| Crystal | Symmetry | Case | Functional | Result |
|---|---|---|---|---|
| BaSi$_2$O$_5$ | Pmn2$_1$ | - | r2SCAN+rVV10 | magnetic moment 0.00 μB per atom |
| ZrTiAs | I4/mmm | (001) surface | PET-MAD | transition-state energy for splitting NH3 by a learned potential, which relaxed the structures 0.19 eV; adsorption energy of whole NH3 by a learned potential, which relaxed the structures -0.87 eV; energy of NH3's fragments side by side by a learned potential, which relaxed the structures -1.82 eV |
| BaNi$_{12}$B$_6$(11$\bar{2}$0) surface | R$\bar{3}$m | no spin | DFT (r2SCAN) | surface energy 2.10 J/m² |
| ZnTiSb2O6 | R3 | - | G0W0@r2SCAN | calculated band gap by G0W0 4.08 eV |